Calculated properties

orthorhombic MgSnZn$_2$O$_4$ in Imm2 was studied in r2SCAN+D3(BJ) (remark: doubtful: it includes the strain energy of another functional's geometry), where its enthalpy of formation equals -1.58 eV atom⁻¹.
Within PBE+U, tetragonal EuTi$_4$Fe$_8$ in I4/mmm is found to have a volume of 14.1 Å³ per atom.
HfZrW2Si2 in Amm2 was studied in r²SCAN, where its ρ equals 11.41 g/cm^3, its ⟨d$_{NN}$⟩ equals 2.572 Å, its lattice parameter a equals 3.444 Å, its lattice constant b equals 4.682 Å, its length of lattice vector c equals 12.51 Å and its mean distance between the zirconium site and the 10 closest atoms equals 2.881 Å.
Within HISS, Fe3Al in Fm-3m (-3.6% uniaxial strain along [111]) (remark: doubtful: the cells may be in different spin or electronic states, so their differences needn't come from the stated change) is found to have a net magnetization of 2.09 μ_B/atom. In experiments on unstrained Fe3Al (Fm-3m), the saturation moment per atom is 1.3 μB.
Within SevenNet-0 (machine-learned potential), rhombohedral MgMoN$_2$ in R$\bar{3}$m is found to have a bulk elastic modulus of 320 GPa.
rhombohedral Li$_3$NbSeTe$_3$ in R3m was studied in HSE, where its theoretical smallest valence-to-conduction band gap at the same k-point equals 2.716 eV and its hole effective mass (harmonic mean over directions) equals 1.065 m_0.
Within rigid-ion Morse (force field), rhombohedral Mg$_2$ZrTiO$_6$ in R3 (-2.4% biaxial strain in the (11-20) plane) is found to have a volume of 10.7 Å³ per atom.
rhombohedral C$_3$H$_{12}$AlN in R3m was studied in GGA-PBEsol, where its CBM effective mass equals 1.70 m_0.